We ran HSE06 on Ba2HgP2 (I4/mmm) and found that its calculated VBM–CBM gap is 0.87 eV. When BaLa2Ga3 (P4/mmm) is calculated with HSE06 (remark: without LO-TO splitting), the highest optical phonon frequency at Γ is 129 cm^-1.